Simulation summary

[hybrid DFT (HSE06)] Ba2Zn2PSbO (space group Cm): ΔE_f = -1.24 eV/atom
[hybrid DFT (HSE06)] Bi₂CaO₆Zr (space group R3): ΔE_f = -2.28 eV/atom
[DFT-PBEsol] ordered LaAl₀.₅In₀.₅O₃ (space group R3̄): ΔE_f = -2.99 eV/atom
[MACE-MPA-0 (machine-learned potential)] Ni₂Pd₆Ta (space group C2/m): ΔE_f = -0.21 eV/atom
[PET-OMat-S (machine-learned potential)] Cd₂Hg₅S₄Se₃ (space group R3m): ΔE_f = -0.28 eV/atom
[rMS-RPBEl] Al₃BaH₃Ra₂Si₃ (space group R3): ΔE_f = -0.38 eV/atom
[DFT (LDA)] Al₃Co₄Si (space group P4/mmm): ΔE_f = -0.68 eV/atom
[DFT (r2SCAN)] AgAl₃P₂Se₂ (space group P4̄m2): ΔE_f = -0.73 eV/atom
[DFT (LDA)] Cu3As (space group Pm-3n) (remark: doubtful: it includes the strain energy of another functional's geometry): ΔE_f = 0.13 eV/atom [experiment: Cu3As (phase not stated): formation enthalpy = -0.0303 eV/atom (298 K)]
[DFT-PBEsol] AlB₄Cr₃ (space group Pmmm): ΔE_f = -0.49 eV/atom
[DFT-PBEsol] Cu₃Mg₄Ru (space group P4/mmm): ΔE_f = 0.02 eV/atom
[DFT-PBEsol] Cr3AlN2 (space group P63/mmc): ΔE_f = -0.44 eV/atom
[PET-OMat-S+D3(BJ) (machine-learned potential)] BeHg3TeSe3 (space group Cm): ΔE_f = -0.19 eV/atom
[DFT-PBEsol] Ba2CaNb3O9 (space group P-3m1): ΔE_f = -2.96 eV/atom
[DFT (LDA)] Se₂SnTe₂Zr (space group P3̄m1) (remark: doubtful: it includes the strain energy of another functional's geometry): ΔE_f = -0.66 eV/atom
[vdW-DF-cx] La3Pd2Ge2 (space group Immm) (remark: doubtful: it includes the strain energy of another functional's geometry): ΔE_f = -0.85 eV/atom
[MACE-MPA-0 (machine-learned potential)] Al₂CGa (space group R3̄m): ΔE_f = 0.02 eV/atom
[MS1] PdSbSr (space group P6₃/mmc) (remark: doubtful: it includes the strain energy of another functional's geometry): ΔE_f = -0.96 eV/atom
[MS2] Au₂CTi₂ (space group R3̄m): ΔE_f = -0.56 eV/atom
[RPA@PBEsol] NbPt7 (space group Fm-3m) (remark: doubtful: it includes the strain energy of another functional's geometry): ΔE_f = -0.32 eV/atom
[DFT-PBEsol] RuV₄W (space group P4/mmm): ΔE_f = -0.22 eV/atom
[hybrid DFT (HSE06)] Ce₃FeIn (space group Pm3̄m) (remark: doubtful: it includes the strain energy of another functional's geometry): ΔE_f = -0.02 eV/atom
[LAK] AsInMnSe (space group R3m) (remark: not the ground state; doubtful: it includes the strain energy of another functional's geometry): ΔE_f = -0.67 eV/atom
[MACE-MPA-0 (machine-learned potential)] ordered ScP₀.₅As₀.₅ (space group R3̄m): ΔE_f = -1.44 eV/atom
[DFT (r2SCAN)] Cs₂O₈Se₂Sr (space group R3̄m): ΔE_f = -1.71 eV/atom
[MACE-MPA-0 (machine-learned potential)] Mg3Rh4Ga (space group P4/mmm): ΔE_f = -0.58 eV/atom
[TPSS] Pd₄Sc₃Ti (space group I4/mmm) (remark: doubtful: it includes the strain energy of another functional's geometry): ΔE_f = -0.74 eV/atom
[DFT-PBEsol] Al7P2As3N2 (space group R3m): ΔE_f = -0.47 eV/atom
[hybrid DFT (HSE06)] B₂BaPt₂ (space group I4/mmm) (remark: doubtful: it includes the strain energy of another functional's geometry): ΔE_f = -0.41 eV/atom
[vdW-DF-C09] ordered Ti₂AlSn₂.₅Ge₀.₅ (space group Cm) (remark: doubtful: it includes the strain energy of another functional's geometry): ΔE_f = -0.31 eV/atom
[hybrid DFT (HSE06)] B₆LaPt₁₂ (space group R3̄m): ΔE_f = -0.45 eV/atom
[WC] CuMgSb (space group P6₃/mmc) (remark: doubtful: it includes the strain energy of another functional's geometry): ΔE_f = -0.14 eV/atom